{"formula": "(110) AgBi3O4Br2 surface", "sg": "Amm2, orthorhombic", "case": "3.9 Å slab", "xc": "DFT-HSE06", "remark": "doubtful: it includes the strain energy of another functional's geometry", "surface formation energy [J m-2]": 0.39}
{"formula": "(001) RuGeSi surface", "sg": "P4/nmm, tetragonal", "case": "16.1 Å slab", "xc": "DFT-r2SCAN", "surface formation energy [J m-2]": 1.15}
{"formula": "(110) Ti3NbRu4 surface", "sg": "P4/mmm, tetragonal", "case": "10.8 Å slab", "xc": "DFT-r2SCAN", "surface formation energy [J m-2]": 2.59}
{"formula": "(10-10) Sc2Ni3Si surface", "sg": "P63/mmc, hexagonal", "case": "8.6 Å slab", "xc": "DFT-HSE06", "remark": "doubtful: it includes the strain energy of another functional's geometry", "surface formation energy [J m-2]": 1.90}
{"formula": "(100) marcasite-type NiSe2 surface", "sg": "Pnnm, orthorhombic", "case": "12.1 Å slab", "xc": "MACE-MPA-0 (machine-learned potential)", "surface formation energy [J m-2]": 0.64}
{"formula": "(001) NbCo surface", "sg": "Pnma, orthorhombic", "case": "7.5 Å slab", "xc": "DFT (LDA)", "remark": "doubtful: it includes the strain energy of another functional's geometry", "surface formation energy [J m-2]": 2.87}
{"formula": "(100) GaAl4Sb5 surface", "sg": "I-4m2, tetragonal", "case": "6.5 Å slab", "xc": "PET-MAD-S 1.6 (machine-learned potential)", "surface formation energy [J m-2]": 0.66}
{"formula": "(100) HfTiB4 surface", "sg": "I-4m2, tetragonal", "case": "4.8 Å slab", "xc": "HSE03", "remark": "doubtful: it includes the strain energy of another functional's geometry", "surface formation energy [J m-2]": 3.98}
{"formula": "(010) CaMg5Pt6 surface", "sg": "Cmmm, orthorhombic", "case": "19.1 Å slab", "xc": "DFT-r2SCAN", "surface formation energy [J m-2]": 1.55}
{"formula": "(100) AgTlI2 surface", "sg": "I4/mcm, tetragonal", "case": "4.1 Å slab", "xc": "DFT-PBEsol", "surface formation energy [J m-2]": 0.14}
{"formula": "(010) TiV6Mo5 surface", "sg": "Cmmm, orthorhombic", "case": "19.4 Å slab", "xc": "DFT-r2SCAN", "surface formation energy [J m-2]": 2.77}
{"formula": "(001) LaRhGe2 surface", "sg": "Cmcm, orthorhombic", "case": "8.7 Å slab", "xc": "vdW-DF2", "remark": "doubtful: it includes the strain energy of another functional's geometry", "surface formation energy [J m-2]": 0.70}
{"formula": "TiRuFeAl", "sg": "F-43m", "case": "(110) surface, 4.2 Å film", "xc": "LDA+SOC", "remark": "doubtful: it includes the strain energy of another functional's geometry", "surface formation energy [J m-2]": 2.64}
{"formula": "(001) B20 MnSi surface", "case": "4.5 Å slab", "xc": "DFT-r2SCAN", "remark": "doubtful: it includes the strain energy of another functional's geometry", "surface formation energy [J m-2]": 1.72}
{"formula": "(110) ScHfIr2 surface", "sg": "P4/mmm, tetragonal", "case": "11.0 Å slab", "xc": "DFT-r2SCAN", "surface formation energy [J m-2]": 1.95}
{"formula": "(11-20) Cr2TaNbC4 surface", "sg": "R-3m, rhombohedral", "case": "7.7 Å slab", "xc": "DFT-HSE06", "remark": "doubtful: it includes the strain energy of another functional's geometry", "surface formation energy [J m-2]": 3.61}
{"formula": "(100) Mn3Fe surface", "sg": "I4/mmm, tetragonal", "case": "3.5 Å slab", "xc": "PET-OMat-S (machine-learned potential)", "surface formation energy [J m-2]": 2.62}
{"formula": "(101) Ti6CBi2 surface", "sg": "I4/mmm, tetragonal", "case": "19.4 Å slab", "xc": "WC", "remark": "doubtful: it includes the strain energy of another functional's geometry", "surface formation energy [J m-2]": 1.34}
{"formula": "Gd2SCl4", "sg": "C2/c", "case": "(001) surface, 6.8 Å film", "xc": "MACE-MPA-0 (machine-learned potential)", "surface formation energy [J m-2]": 0.51}
{"formula": "(100) Sc2InN3 surface", "sg": "P4/nmm, tetragonal", "case": "9.6 Å slab", "xc": "DFT (LDA)", "remark": "doubtful: it includes the strain energy of another functional's geometry", "surface formation energy [J m-2]": 2.63}
{"formula": "(001) CaLaSi2 surface", "sg": "Cmcm, orthorhombic", "case": "16.4 Å slab", "xc": "DFT-HSE06", "remark": "doubtful: it includes the strain energy of another functional's geometry", "surface formation energy [J m-2]": 0.99}
{"formula": "(11-20) MnFe2Ni surface", "sg": "P-6m2, hexagonal", "case": "6.1 Å slab", "xc": "DFT-r2SCAN", "remark": "doubtful", "surface formation energy [J m-2]": 1.81}
{"formula": "(010) BaPtNiAl5 surface", "sg": "Imm2, orthorhombic", "case": "14.4 Å slab", "xc": "DFT-r2SCAN", "surface formation energy [J m-2]": 1.24}
{"formula": "MgSc4Zr", "sg": "P4/mmm", "case": "(110) surface, 11.3 Å film", "xc": "DFT-r2SCAN", "surface formation energy [J m-2]": 1.22}
{"formula": "(10-10) Sc3PdAl3Si2 surface", "sg": "P-62m, hexagonal", "case": "22.8 Å slab", "xc": "MS0", "remark": "doubtful: it includes the strain energy of another functional's geometry", "surface formation energy [J m-2]": 1.32}
{"formula": "Co5CuAl6", "sg": "Cmmm", "case": "(010) surface, 12.1 Å film", "xc": "DFT-r2SCAN", "remark": "doubtful: it includes the strain energy of another functional's geometry", "surface formation energy [J m-2]": 2.23}
{"formula": "(100) Cs2OsO2Cl4 surface", "sg": "I4/mmm, tetragonal", "case": "14.4 Å slab", "xc": "DFT-r2SCAN", "surface formation energy [J m-2]": 0.11}
{"formula": "Ag5Se", "sg": "P-62m", "case": "(10-10) surface, 17.5 Å film", "xc": "DFT-HSE06", "remark": "doubtful: it includes the strain energy of another functional's geometry", "surface formation energy [J m-2]": 0.47}
{"formula": "Ti2In2N", "sg": "R-3m", "case": "(10-11) surface, 10.8 Å film", "xc": "PET-OMAD-S (machine-learned potential)", "surface formation energy [J m-2]": 1.71}
{"formula": "(010) Yb2OS2 surface", "sg": "P21/c, monoclinic", "case": "10.0 Å slab", "xc": "r2SCAN+D4", "remark": "doubtful: it includes the strain energy of another functional's geometry", "surface formation energy [J m-2]": 1.40}
{"formula": "In3Al2P5", "sg": "Cm", "case": "(010) surface, 8.1 Å film", "xc": "HSEsol", "remark": "doubtful: it includes the strain energy of another functional's geometry", "surface formation energy [J m-2]": 0.84}
{"formula": "Ca6Zn5Ga", "sg": "Cmmm", "case": "(010) surface, 15.3 Å film", "xc": "SG4", "remark": "doubtful: it includes the strain energy of another functional's geometry", "surface formation energy [J m-2]": 0.77}